Computed values

tetragonal Ba$_4$MgIn in P4/mmm by GGA-PBEsol => density of states within about 0.4 eV of the Fermi level 1.034 states/eV per atom
cubic SrLaAuGe in F-43m, neutral missing lanthanum atom, 32-atom supercell by HSEsol => density of states within about 0.4 eV of the Fermi level 0.313 states/eV per atom
tetragonal Co$_9$B$_2$Si$_4$ in I-42m by r2SCAN meta-GGA => density of states within about 0.4 eV of the Fermi level 0.451 states/eV per atom, spin polarisation near the Fermi level -16.73 %, largest spin moment on one atom 0.864 μB
rhombohedral Mg$_2$Ga in R32, neutral missing magnesium atom (next to 6 Ga and 6 Mg), 24-atom supercell by DFT-LDA => density of states within about 0.4 eV of the Fermi level 0.385 states/eV per atom
orthorhombic VPd$_2$Cu in Cmmm by BEEF-vdW => density of states within about 0.4 eV of the Fermi level 0.929 states/eV per atom
orthorhombic TiTaRuCo in Pmmm, substitutional iron impurity at the cobalt site, 1 in every 8 substituted by GGA-PBEsol => density of states within about 0.4 eV of the Fermi level 0.826 states/eV per atom, spin polarisation near the Fermi level 15.16 %, net spin moment of the cell 11.32 μB, largest spin moment on one atom 1.254 μB
hexagonal HfCo$_2$Ga in P6$_3$/mmc by BEEF-vdW (remark: doubtful: the cells may be in different spin or electronic states, so their differences needn't come from the stated change) => density of states within about 0.4 eV of the Fermi level 1.183 states/eV per atom
tetragonal LaScSn$_6$ in P4/mmm, neutral missing lanthanum atom, 32-atom supercell by HSE06 hybrid DFT => density of states within about 0.4 eV of the Fermi level 0.434 states/eV per atom
rhombohedral SnGe$_3$Pb$_5$C in R3m by r2SCAN+rVV10 => density of states within about 0.4 eV of the Fermi level 0.390 states/eV per atom
Pd6Au5Al in Immm, neutral Pd vacancy (next to 2 Al, 6 Au and 5 Pd), 24-atom cell by HSE06 hybrid DFT => density of states within about 0.4 eV of the Fermi level 0.237 states/eV per atom
rhombohedral ScFe$_3$ in R-3m, neutral antisite iron on the scandium sublattice (20-fold site), 36-atom supercell by GGA-PBEsol => density of states within about 0.4 eV of the Fermi level 0.998 states/eV per atom, spin polarisation near the Fermi level -3.83 %, net spin moment of the cell 42.8 μB, largest spin moment on one atom 3.028 μB
hexagonal V$_2$MoB$_6$ in P6/mmm by mBEEF => density of states within about 0.4 eV of the Fermi level 0.374 states/eV per atom